[r2SCAN] SiTe2 in P21/c: directionally averaged hole effective mass (harmonic mean) = 0.441 m₀